First-principles data

## Cr2Hf2C3 (C2/m), (001) surface, 4.8 Å slab
DFT-PBEsol results
average distance from each atom to its closest neighbor: 1.995 Å
film thickness (nucleus to nucleus): 2.989 Å
separation of the closest pair of atoms: 1.847 Å

## vanadium tetraphosphide (C2/m), (001) surface, 19.5 Å slab
DFT (r2SCAN) results
average distance from each atom to its closest neighbor: 2.210 Å
film thickness (nucleus to nucleus): 18.02 Å
separation of the closest pair of atoms: 2.074 Å

## NbFeSe2 (P2_1/c), free-standing 2D crystal, 2 monolayers
r2SCAN+D3(BJ) results
average distance from each atom to its closest neighbor: 2.467 Å
z_max − z_min of the atomic positions: 10.77 Å
mean interlayer spacing ⟨d⟩: 6.653 Å

## Zr4N3 (I4/mmm), (100) surface, 9.1 Å slab
DFT (r2SCAN) results
average distance from each atom to its closest neighbor: 2.226 Å
film thickness (nucleus to nucleus): 7.026 Å
separation of the closest pair of atoms: 2.169 Å